DFT results

| formula | method | result |
|---|---|---|
| wurtzite-derived Mg2PN3(100) on trigonal SiO2(10-10) | r²SCAN+rVV10 | shortest nearest-neighbor distance across the interface 1.71 Å |
| cubic TiC(100) on tetragonal BaHfN2(001) | r²SCAN+rVV10 | shortest nearest-neighbor distance across the interface 2.16 Å; interfacial dipole energy 4.01 eV |